First-principles data

[HISS] Ti₆IrBi [No. 200]: lowest optical phonon frequency at Γ (imaginary shown as negative) = 99.99 cm^-1